compound & symmetry & system & theory & remark & lattice thermal conductivity κL at 200 K [W/mK] & lattice thermal conductivity κL at 400 K [W/mK] & lattice thermal conductivity κL at 600 K [W/mK] \\
\hline
hexagonal GaN & - & Cr-on-Ga substitution (Cr_{Ga}), neutral, 3 unpaired electrons, 1e20 defects/cm³, averaged over directions & HSE06 (partly with r²SCAN force constants) + T-matrix and Boltzmann transport & the same calculation in r2SCAN missed its lab check; leaves out scattering by the defect's spin or reorientation; from a small supercell, whose images affect the defect strongly; the force constants are rough & 182 & 106 & 75.0 \\
alpha-Al2O3 & - & interstitial Ni atom (Ni_{i}), neutral, 1e20 defects/cm³, averaged over directions & HSE06 (partly with r²SCAN force constants) + T-matrix and Boltzmann transport & the same calculation in r2SCAN missed its lab check & 35.7 & 18.9 & 13.4 \\
monoclinic HfO2 & - & interstitial F atom (F_{i}), charge -1, no free-carrier scattering, 1e20 defects/cm³, averaged over directions & r²SCAN + T-matrix and Boltzmann transport & this method missed its lab check on dopants that give free carriers; the defect's scattering is probably a little low; the host's anharmonic force constants fit less well than usual & 15.1 & 8.06 & 5.69 \\
4H-SiC & P63mc, No. 186 & Ta-on-C substitution (Ta_{C}), 4H polytype, quasi-cubic (k) C site, charge +3, Ta relaxed off the site, like an interstitial beside a vacancy, no free-carrier scattering, 1e20 defects/cm³, averaged over directions & HSE06 (partly with r²SCAN force constants) + T-matrix and Boltzmann transport & the same calculation in r2SCAN missed its lab check on dopants that give free carriers; the defect's scattering is probably a little low; from a small supercell, whose images affect the defect strongly & 137 & 78.4 & 60.2 \\